Simulation summary

gas-phase dissociation Sc(NH2)(OiPr)2 → Sc(NH2)(OiPr) + OiPr; ωB97M-V//ωB97X-D3(BJ) (remark: not checked against measurements); bond dissociation energy (BDE) at 0 K: 5.07 eV
gas-phase dissociation Hf(NiPr2)(OMe)3 → Hf(NiPr2)(OMe)2 + OCH3; B2GP-PLYP-D3(BJ)//ωB97X-D3(BJ) (remark: not checked against measurements); bond dissociation energy (BDE) at 0 K: 5.23 eV
gas-phase dissociation BCpMe2 → BCpMe + CH3; r2SCAN-D4//ωB97X-D3(BJ) (remark: not checked against measurements); bond dissociation energy (BDE) at 0 K: 3.71 eV
gas-phase dissociation Fe(chd)(CO)3 → Fe(chd)(CO)2 + CO, chd: 1,3-cyclohexadiene; PBE0-D3(BJ)//ωB97X-D3(BJ) (remark: not checked against measurements; a ground state's spin is unsure); bond dissociation energy (BDE) at 0 K: 2.03 eV
gas-phase dissociation As(NEt2)2(OH) → As(NEt2)(OH) + NEt2; ωB97M-V//ωB97X-D3(BJ) (remark: not checked against measurements); bond dissociation energy (BDE) at 0 K: 2.52 eV
gas-phase dissociation PtCp(OH) → PtCp + OH; CCSD(T)//ωB97X-D3(BJ) (remark: not checked against measurements); bond dissociation energy (BDE) at 0 K: 3.96 eV
the gas-phase dissociation GeF4(OH2) → GeF3(OH2) + F; CCSD(T)//ωB97X-D3(BJ) (remark: not checked against measurements); bond dissociation energy (BDE) at 0 K: 5.37 eV
the gas-phase dissociation GeCl3(SMe) → GeCl2(SMe) + Cl; CCSD(T)//ωB97X-D3(BJ) (remark: not checked against measurements); bond dissociation energy (BDE) at 0 K: 3.84 eV
gas-phase dissociation Co(vtms)(CO)(NO) → Co(vtms)(CO) + NO, vtms: vinyltrimethylsilane; ωB97M-V//ωB97X-D3(BJ) (remark: not checked against measurements; spin-contaminated); bond dissociation energy (BDE) at 0 K: 1.72 eV
the gas-phase dissociation SnCl3(NHMe) → SnCl2(NHMe) + Cl; CCSD(T)//ωB97X-D3(BJ) (remark: not checked against measurements); bond dissociation energy (BDE) at 0 K: 3.58 eV
the gas-phase dissociation SeMe(tBu) → Se(tBu) + CH3; r2SCAN-D4//ωB97X-D3(BJ) (remark: not checked against measurements); bond dissociation energy (BDE) at 0 K: 2.47 eV
the gas-phase dissociation P(NH2)(OtBu)2 → P(NH2)(OtBu) + OtBu; PBE0-D3(BJ)//ωB97X-D3(BJ) (remark: not checked against measurements); bond dissociation energy (BDE) at 0 K: 3.66 eV
gas-phase dissociation SbH2(NHtBu) → SbH2 + NHtBu; CCSD(T)//ωB97X-D3(BJ) (remark: not checked against measurements); bond dissociation energy (BDE) at 0 K: 2.36 eV
gas-phase dissociation AsMe2(OiPr) → AsMe2 + OiPr; B2GP-PLYP-D3(BJ)//ωB97X-D3(BJ) (remark: not checked against measurements); bond dissociation energy (BDE) at 0 K: 3.17 eV
gas-phase dissociation AsMe2(tBu) → AsMe(tBu) + CH3; PBE0-D3(BJ)//ωB97X-D3(BJ) (remark: not checked against measurements); bond dissociation energy (BDE) at 0 K: 2.69 eV
gas-phase dissociation SePhCl → SePh + Cl; B2GP-PLYP-D3(BJ)//ωB97X-D3(BJ) (remark: not checked against measurements); bond dissociation energy (BDE) at 0 K: 2.48 eV